[HISS] oxygen vacancy with 2 incorporated fluorine atoms near the interface of amorphous HfO2 on amorphous SiO2, 0.8 Å into the a-SiO2 from interface 1 (remark: one site in one model; not checked against measurements): binding energy (positive if bound) relative to 2 free F atoms (charge 0 before and after) = 9.14 eV, binding energy (positive if bound) relative to 2 free F atoms (Fermi level at mid-gap of amorphous HfO2) = 9.14 eV, binding energy (positive if bound) relative to 2 free F atoms (Fermi level at the CBM of amorphous HfO2) = 9.14 eV